compound & theory & remark & terrace hopping barrier, upper terrace [eV] & migration barrier along the step bottom, by hopping [eV] & step-descent barrier by hopping, from the upper step edge [eV] & ESB for a descending hop (descent transition state relative to terrace transition state) [eV] & push-out barrier for step descent, from the upper edge [eV] & saddle-point energy for step descent by exchange relative to the terrace-diffusion saddle point [eV] \\
\hline
a single Ru adatom at an A step (with a square microfacet) of Cu(111) & RPBE & the same calculation in r2SCAN+rVV10 missed its lab check on barriers; the adatom is metastable, as it's lower once it enters or rearranges the surface & 0.073 & 0.398 & 0.806 & 0.704 & 0.078 & -0.024 \\
one adsorbed Ir atom at an A-type step (square microfacet) of Ir(111) with an alternating Ir–In step edge & DFT (PBEsol) & the same calculation in r2SCAN+rVV10 missed its lab check on barriers; the adatom is metastable, as it's lower once it enters or rearranges the surface; the added element's arrangement is assumed & 0.470 & 1.269 & 1.159 & 0.544 & 0.159 & -0.455 \\